Within r2SCAN+rVV10, an m-Hf$_{0.5}$Zr$_{0.5}$O$_2$ (111) slab in vacuum (P21/c, 5 cation layers) (Hf and Zr ordered on alternate planes, bare 1×2 slab) (remark: not checked against measurements) is found to have a surface stress along the cell's 7.29 Å edge (positive if tensile) of 4.62 N/m, a surface stress perpendicular to the cell's 7.29 Å edge (positive if tensile) of 1.92 N/m and a magnitude of the shear surface stress along the cell's 7.29 Å edge of 1.40 N/m.